NbO₉Se₃Ta₅ (#157) by PBE+D3(BJ) (remark: doubtful: the cell and its end members may not have kept one structure) → ΔE_mix vs. P3m1 Ta₂O₃Se and P3m1 Nb₂O₃Se 2.439 meV atom⁻¹